First-principles data

[mBEEF] Ca2SrN2 (11-20) surface [#164], film 7.9 angstroms in thickness (remark: doubtful: it includes the strain energy of another functional's geometry): surface energy = 1.0 J/m²
[vdW-DF2] Sn2AgAuCo (11-20) surface [#156], film 8.7 angstroms in thickness (remark: doubtful: it includes the strain energy of another functional's geometry): surface energy = 0.1 J/m²
[DFT (PBEsol)] CrBa2O3F (1 0 0) surface [#129], film 7.9 angstroms in thickness: surface energy = 0.8 J/m²
[WC] TaHfGe (1 0 0) surface [#139], film 7.7 angstroms in thickness (remark: doubtful: it includes the strain energy of another functional's geometry): surface energy = 2.5 J/m²
[DFT (PBEsol)] NbVO4 (1 0 0) surface [#35], film 6.6 angstroms in thickness: surface energy = 0.6 J/m²
[PET-OMat-S (machine-learned potential)] RhCu2Se4 (0 0 1) surface [#10], film 5.7 angstroms in thickness: surface energy = 0.4 J/m²
[hybrid DFT (HSE06)] CuSr2Ba (11-20) surface [#166], film 8.7 angstroms in thickness (remark: doubtful: it includes the strain energy of another functional's geometry): surface energy = 0.4 J/m²
[DFT (LDA)] CrRu2 [Pnma], (100) surface, 7.7 Å film (remark: doubtful: it includes the strain energy of another functional's geometry): surface energy = 3.6 J/m²